DFT results

TiVGe in I4/mmm
functional: r2SCAN
cell volume per atom: 15.0 Å3/atom

rhombohedral In₅Ga₂PSb₆ in R3m, (0001) in-plane biaxial strain of +2%
functional: vdW-DF2
cell volume per atom: 37.5 Å3/atom